Calculations on the Cu3In(0001) surface (P6_3/mmc) (d_slab = 6.4 Å) with PET-OMat-S (machine-learned potential) yield a surface energy σ of 1.0 J/m^2. Calculations on AsP5 (Cm) with r2SCAN-L yield a conduction-band effective mass of 0.30 mₑ. Calculations on the (100) surface of Sn3Ge4 (C2/m) (14.1 Å film, hydrogen-capped) with r²SCAN yield an electron affinity χ of 4.2 eV. With HSE06, we obtain for the aluminium arsenate(100) surface (P2_1) (d_slab = 8.9 Å) (remark: doubtful: a missing or small moment may come from starting with too little spin, or none) a computed lowest direct band-gap energy E_dir of 0.215 eV. Calculations on the ordered AlAs0.2Sb0.8(100) surface (Imm2) (d_slab = 8.6 Å) with HSE06 yield a surface energy σ of 0.6 J/m^2. Calculations on BGaMo2 (P6_3/mmc) with PBEsol yield an elastic stiffness coefficient c33 of 269.9 GPa, an elastic stiffness coefficient c44 of 170.7 GPa, an isotropic Poisson ratio (VRH) of 0.282, a polycrystalline longitudinal sound velocity of 6.414 km s⁻¹, a transverse sound velocity vt of the polycrystalline aggregate of 3.536 km s⁻¹ and an elastic-constant Debye temperature TD of 494.9 K. With HSE06, we obtain for Hg substituting for Zn in CdZnGeO4 (Imma) (1 in 4) a computed widest gap in the density of states around EF of 1.778 eV and a computed HOMO-LUMO energy gap ΔEHL of 1.778 eV. With r²SCAN, we obtain for the (010) surface of Rh3Co7 (Amm2) (12.8 Å film) a surface energy σ of 2.3 J/m^2.